Simulation summary

SCAN+rVV10 predicts that CdAs2PbO6 (No. 146) has a formation energy of -1.19 eV/atom.
DFT-HSE06 gives In5AlAs6 (No. 156) (-1.5% uniaxial strain along [1-100]) a theoretical smallest direct gap of 0.645 eV, an energy relative to the unstrained cell of 1.643 meV/atom and a uniaxial stress, positive in tension of -1.269 GPa.
DFT-HSE06 gives LaIr3Pt2 (No. 191) a volume of 17.9 Å³/atom.
TM gives Y2Zn (No. 140) (remark: doubtful: it includes the strain energy of another functional's geometry) a formation energy of -0.14 eV/atom.
DFT-r2SCAN gives Pb3Mg2Se2Te3 (Imm2) a formation energy of -0.75 eV/atom.
DFT-r2SCAN predicts that Fe4Sn3 (No. 139) has a lowest optical phonon at the zone centre (negative if imaginary) of 39.52 cm⁻¹.
DFT-PBEsol predicts that Cu3PSe4 (P-43m) has a bulk modulus of 73 GPa.
DFT-r2SCAN predicts that AgPN2 (I-42d) has an electron effective mass of 0.48 m_e.